Calculated properties

| compound | space group | system | method | remark | result | measured |
|---|---|---|---|---|---|---|
| triclinic Rh2Ga5 | P-1, triclinic | point defect Ga_Rh^{0}, 28-atom supercell | HSE06 | - | density of states within about 0.4 eV of the Fermi level 0.224 states/eV per atom | - |
| hexagonal HfGe2(0001) surface | P6222, hexagonal | 16.3 Å thick | HSEsol | - | work function 3.9 eV | - |
| monoclinic Ti2NbRu6Al3 | C2/m, monoclinic | point defect Ti_Ru^{0} (next to 4 Al, 1 Nb and 3 Ti), 24-atom supercell | r²SCAN+D3(BJ)-ATM+SOC | - | density of states within about 0.4 eV of the Fermi level 0.484 states/eV per atom | - |
| rhombohedral HgIn4As4Se | R3m, rhombohedral | point defect Pb_In (site 2 of 4), x_Pb = 6.25% | PBEsol | - | calculated gap between filled and empty levels 0.000 eV | - |
| orthorhombic Ru2In3Pb | Fmmm, orthorhombic | - | HSE06 | - | energy of formation 0.0 eV/atom | - |
| trigonal In2S(10-10) surface | P31m, trigonal | 11.4 Å thick | r2SCAN | - | ionization energy 4.3 eV | - |
| orthorhombic CuMoO4 | Cmcm, orthorhombic | - | PBEsol+U | doubtful | mean electron mass 4.29 m_e | - |
| monoclinic MgP4 | P21/c, monoclinic | - | SCAN+rVV10 | - | onset of strong absorption (10 per μm) 2.557 eV; reflectance at 589 nm 31.29 %; refractive index at 589 nm 3.520; extinction coefficient at 589 nm 0.246; refractive index at 193 nm 2.266; extinction coefficient at 193 nm 2.709 | - |
| W4Mo4Cr | Fmmm | (010) surface, 14.0 Å film | SG4 | - | density of states within about 0.2 eV of the Fermi level 0.692 states/eV per atom | - |
| rhombohedral Sn2Si6C7Ge | R3m, rhombohedral | point defect Ge_i^{0}, supercell size: 48 atoms, reference: pure elements | r2SCAN | - | defect formation energy 2.7 eV | - |
| D03 Mn3Si | - | - | r2SCAN | - | density of states within about 0.4 eV of the Fermi level 0.633 states/eV per atom; spin polarisation near the Fermi level -37.66 %; largest spin moment on one atom 1.700 μB | ordered moment = 1.72 μB (DO3, for Mn, B site) |
| tetragonal MgZrGa6 | P4/mmm, tetragonal | point defect Mg_Ga^{0} (site 1 of 2), supercell size: 32 atoms, reference: pure elements | PBEsol | - | defect formation energy 0.1 eV | - |
| tetragonal Fr2LuAgBr6 | I4/mmm, tetragonal | point defect Cl_Br, 1-in-18 replacement | HSE06 | - | calculated widest gap near the Fermi level 4.287 eV; calculated gap between filled and empty levels 4.287 eV | - |
| HgZn2Te3 | I-4m2 | - | LDA | - | calculated band gap 0.2 eV | - |
| tetragonal HfTi2Al4 | I4/mmm, tetragonal | - | SOGGA | - | volume 17 Å³/atom | - |
| orthorhombic Mg3PdCu | Cmcm, orthorhombic | point defect Cu_Mg^{0} (site 2 of 3), 30-atom supercell | r2SCAN | doubtful: the result may have an error that comes from the set-up or the analysis | mean outward shift of the defect site's first shell of neighbours -0.075 Å | - |
| trigonal RaCd2P2 | P-3m1, trigonal | - | PET-MAD-S 1.6 (machine-learned potential) | - | bulk modulus 50 GPa | - |
| rhombohedral Sr4HgPb2 | R-3m, rhombohedral | point defect Sc_Sr (7-fold site), 1-in-16 replacement | r²SCAN+rVV10 | doubtful: the moment doesn't fit the electron count, so bands are partly filled on this k-mesh | net spin moment of the cell 0.709 μB; largest spin moment on one atom 0.158 μB | - |
| La2RuAgC | P4/mmm | neutral La interstitial, 30-atom cell, from the pure elements | r²SCAN+SOC | doubtful: it includes the strain energy of another functional's geometry | defect formation energy 4.2 eV | - |
| Cd2ZnSeTe2 | Cm | - | MACE-MPA-0 (machine-learned potential) | - | volume 32 Å³/atom | - |
| cubic Cs2KMoF6 | Fm-3m, cubic | point defect V_F^{0}, 30-atom supercell | N12 | doubtful: the moment doesn't fit the electron count, so bands are partly filled on this k-mesh | calculated widest gap near the Fermi level 0.430 eV; calculated gap between filled and empty levels 0.000 eV | - |
| orthorhombic Cr2TiO4 | Fddd, orthorhombic | point defect V_Cr^{0}, 28-atom supercell | r2SCAN | - | net spin moment of the cell 2 μB; largest spin moment on one atom 3.114 μB | - |
| triclinic Mg3MnSn2Br18 | P-1, triclinic | - | r2SCAN | - | net moment 0.1 μB/atom | - |
| orthorhombic VOF | Pnma, orthorhombic | point defect N_O, 1-in-8 replacement | PBEsol+DMFT | - | largest lasting moment of a d shell in the paramagnet 1.971 μB; largest instantaneous moment of a d shell 2.157 μB | - |